LDA gives trigonal SnSe (stannous selenide) (No. 156) (-1.2% biaxial strain in the (0001) plane) a calculated band gap of 0.00 eV. Experimentally, unstrained SnSe (phase not stated) has a band gap of 0.9 eV (indirect, bulk).
PET-OMAD-S (machine-learned potential) gives trigonal TiTa2CN2 (No. 164) (remark: without LO-TO splitting) a highest zone-center phonon of 692 cm-1.
LDA (VWN) predicts that tetragonal MgIrGa (No. 107) (+2% biaxial strain in the (001) plane) has a density of states within about 0.2 eV of the Fermi level of 0.485 states/eV per atom and a mean Fermi velocity of 3.531 10⁵ m/s.
OFR2 gives cubic Ca2AgSn (No. 225) a volume of 25.8 Å³/atom.
HSE06 gives trigonal NaBaLaCl6 (No. 143) a formation energy of -2.53 eV/atom.
PBEsol gives trigonal BaV2PdO8 (No. 147) a volume of 14.0 Å³/atom.
PET-OMat-S (machine-learned potential) gives orthorhombic Sr2CdBi2 (No. 36) a lowest optical phonon at the zone centre (negative if imaginary) of 40.45 cm⁻¹.
LDA gives cubic GaY2Ag (No. 225) a formation energy of -0.52 eV/atom.
AM05 predicts that monoclinic Pb2Sb2O4IBr (No. 6) has an electron effective mass of 0.85 m_e.
r²SCAN predicts that orthorhombic TiIr (No. 51) has a formation energy of -0.94 eV/atom.
HSE06 gives rhombohedral Cd5SSe3Te (No. 160) a calculated smallest direct gap of 0.826 eV.
PBEsol predicts that Ba2LaRuO6 (P-1) (remark: not the ground state; without LO-TO splitting) has a highest zone-center phonon of 729 cm-1.
evGW0@PBEsol gives trigonal TiAs2O6ClF (No. 143) a calculated band gap of 6.64 eV.
HSE06 gives hexagonal Ti2NAs (No. 194) (remark: without LO-TO splitting) a highest zone-center phonon of 551 cm-1.
LDA predicts that orthorhombic MgInAlO4 (No. 74) (remark: doubtful: it includes the strain energy of another functional's geometry) has a formation energy of -2.61 eV/atom.
HSE06+D3(BJ) predicts that FeTaCSe2 (P3m1) has a bulk modulus of 87 GPa.
r²SCAN predicts that orthorhombic CdZnGeO4 (No. 74) has a lowest optical phonon at the zone centre (negative if imaginary) of 63.25 cm⁻¹, a mean lattice thermal conductivity at 300 K of 3.555 W/(m K) and a mean lattice thermal conductivity at 300 K with a single isotope of each element of 3.577 W/(m K).
PBEsol gives BaMo2O4 (Imma) a volume of 13.5 Å³/atom.
PBEsol predicts that cubic NbPt3 (No. 221) (-0.5% biaxial strain in the (001) plane) has a density of states within about 0.2 eV of the Fermi level of 1.332 states/eV per atom, a mean Fermi velocity of 2.414 10⁵ m/s, an energy relative to the unstrained cell of 0.799 meV/atom and a mean in-plane stress, positive in tension of -1.754 GPa.
SOGGA gives tetragonal Li2BeZnSb2 (No. 115) an elastic Debye temperature of 317.3 K.
r²SCAN+D3(BJ) gives MgAg2GeS4 (I-4) (remark: doubtful: it includes the strain energy of another functional's geometry) a formation energy of -0.70 eV/atom.
HSE06 gives hexagonal ordered Mg0.5Zn0.5I (No. 194) (on the lattice of MgHgI2) a calculated smallest direct gap of 2.845 eV.
r²SCAN predicts that monoclinic AgCdI3 (No. 12) (remark: doubtful) has a hole mass (harmonic mean over directions) of 1.528 m_e.
r²SCAN+D3(BJ) predicts that CaSn2Sb (P4/mmm) (-1.5% biaxial strain in the (001) plane) has a density of states within about 0.2 eV of the Fermi level of 0.471 states/eV per atom and a mean in-plane stress, positive in tension of -1.352 GPa.